{"compound": "V3Mo2", "space_group": "I4/mmm", "system": "on the lattice of Ti3Mo2", "method": "GGA-PBEsol", "product of resistivity and electron mean free path along the c direction [10⁻¹⁶ Ω m²]": 8.667}
{"compound": "TiNi2", "space_group": "Fd-3m", "system": "-0.8% uniaxial strain along [001]", "method": "PET-OMAD-S (machine-learned potential)", "V/N [Å³ per atom]": 12}
{"compound": "TiSiO4", "space_group": "Cmmm", "system": "+4.5% shear strain between [010] and [001]", "method": "BLYP", "calculated E_g [eV]": 1.1}
{"compound": "Cd3HgZn2Se6", "space_group": "P1", "method": "vdW-DF-C09", "directional harmonic mean hole mass ⟨1/m_h*⟩⁻¹ [m0]": 0.135}
{"compound": "MgCd3Se3S", "space_group": "R3m", "method": "HSE06 hybrid DFT", "calculated E_g [eV]": 2.1}
{"compound": "LaHfGe", "space_group": "P4/nmm", "method": "r2SCAN meta-GGA", "density of states within about 0.2 eV of the Fermi energy [states/eV per atom]": 1.125, "direction-averaged ω_p [eV]": 2.574, "in-plane Drude plasma frequency [eV]": 2.887, "c-axis Drude plasma frequency [eV]": 1.792, "⟨ρλ⟩ (orientational average) [10⁻¹⁶ Ω m²]": 20.06, "basal-plane ρλ [10⁻¹⁶ Ω m²]": 16.11}
{"compound": "CaPtCu2", "space_group": "R3m", "method": "GGA-PBEsol", "frequency of the lowest Γ-point optical mode (negative values denote imaginary frequencies) [cm-1]": 76.43}
{"compound": "CuInAl3GaS8", "space_group": "R3m", "method": "SevenNet-0 (machine-learned potential)", "arithmetic mean of the Voigt and Reuss shear moduli [GPa]": 29.00, "VRH-averaged elastic modulus E [GPa]": 77.83, "C11 [GPa]": 133.2, "C12 [GPa]": 58.63, "C13 [GPa]": 51.58, "C33 [GPa]": 148.9}
{"compound": "Sr5MgSe4S2", "space_group": "C2/m", "method": "r2SCAN+D4", "remark": "doubtful: it includes the strain energy of another functional's geometry", "mixing enthalpy with respect to C2/m Sr5MgS6 and C2/m Sr5MgSe6 [meV/atom]": 7.293}
{"compound": "Rb2PoCl6", "space_group": "Fm-3m", "method": "PET-MAD-S 1.6 (machine-learned potential)", "V/N [Å³ per atom]": 31}
{"compound": "stannite Cu2HgSnSe4", "space_group": "I-42m", "system": "+4.5% shear strain between [001] and [110]", "method": "r2SCAN meta-GGA", "remark": "without LO-TO splitting", "highest phonon wavenumber at q = 0 (without LO–TO splitting) [cm-1]": 229}
{"compound": "In2Al3As3Sb2", "space_group": "Imm2", "method": "GGA-PBEsol", "remark": "without LO-TO splitting", "highest phonon wavenumber at q = 0 (without LO–TO splitting) [cm-1]": 345}
{"compound": "CaRh2O6", "space_group": "P-31m", "method": "GGA-PBEsol", "transverse elastic wave velocity in the polycrystal [km s⁻¹]": 2.880, "θ_D^el [K]": 415.1}
{"compound": "Cu3O", "space_group": "P-31m", "method": "r2SCAN meta-GGA", "lattice parameter a [angstrom]": 4.730, "unit cell dimension c [angstrom]": 4.424, "theoretical density [g/cm3]": 8.008, "mean distance to the closest neighbouring atom [angstrom]": 2.057, "shortest O–X distance (X in the first shell) [angstrom]": 2.057, "maximum first-shell O–neighbour separation r_max [angstrom]": 2.057}
{"compound": "W3Ag", "space_group": "Immm", "method": "r2SCAN meta-GGA", "lattice parameter a [angstrom]": 3.301, "lattice parameter b [angstrom]": 4.460, "unit cell dimension c [angstrom]": 8.788, "theoretical density [g/cm3]": 16.93, "mean distance to the closest neighbouring atom [angstrom]": 2.684}
{"compound": "InSnTe3", "space_group": "P-31m", "method": "HSE06+D3(BJ)", "C33 [GPa]": 40.95, "C44 [GPa]": 7.47, "Poisson's ratio (Voigt–Reuss–Hill average)": 0.310}
{"compound": "Ti6BAs2", "space_group": "P-62m", "method": "GGA-PBEsol", "remark": "doubtful", "phonon-induced electrical resistivity parallel to the basal plane at room temperature [μΩ cm]": 84.45, "phonon-limited resistivity along the c axis at room temperature [μΩ cm]": 13.86, "EPC constant λ": 0.122, "300 K electron mean free path [nm]": 10.25}
{"compound": "Al6AsPS4", "space_group": "C2/m", "system": "on the lattice of Sc6AsPS4", "method": "r2SCAN meta-GGA", "mean distance to the closest neighbouring atom [angstrom]": 2.543, "average Al-site bond length (6 nearest neighbors) [angstrom]": 2.643}
{"compound": "Cr2Pt3", "space_group": "I4/mmm", "method": "GGA-PBEsol", "transverse elastic wave velocity in the polycrystal [km s⁻¹]": 2.907, "θ_D^el [K]": 405.0}
{"compound": "BeZn3S4", "space_group": "P-4m2", "method": "r2SCAN+D4", "electron effective mass m* [m0]": 0.25}
{"compound": "W2IrCo", "space_group": "P4/mmm", "method": "GGA-PBEsol", "⟨ρλ⟩ (orientational average) [10⁻¹⁶ Ω m²]": 8.357, "basal-plane ρλ [10⁻¹⁶ Ω m²]": 7.300, "product of resistivity and electron mean free path along the c direction [10⁻¹⁶ Ω m²]": 11.77, "Poisson's ratio (Voigt–Reuss–Hill average)": 0.279, "speed of sound (longitudinal, polycrystalline) [km s⁻¹]": 5.482, "transverse elastic wave velocity in the polycrystal [km s⁻¹]": 3.035}
{"compound": "Cd2HgZnSe4", "space_group": "Cm", "system": "+1.6% biaxial strain in the (001) plane", "method": "Stillinger-Weber (force field)", "frequency of the lowest Γ-point optical mode (negative values denote imaginary frequencies) [cm-1]": 61.73}
{"compound": "WTaMo4", "space_group": "Cmmm", "method": "HSE12s", "calculated E_g [eV]": 0.0}
{"compound": "Cs2SnCl2Br2", "space_group": "I4/mmm", "method": "SevenNet-0 (machine-learned potential)", "V/N [Å³ per atom]": 41}